1. Co3Ge in Fm-3m, no. 225, transition: Curie: r2SCAN disordered spins mean-field T_C from the disordered local moment (DLM) state 1246 K
2. WFe2CoP2 in Pmn21, no. 31, transition: Curie: r2SCAN disordered spins mean-field T_C from the disordered local moment (DLM) state 455 K